tetragonal SrPbGe2O6 in P4/mmm
functional: PBE
density of electronic states g(E) within roughly 0.2 eV on either side of the Fermi level: 0.010 states/eV per atom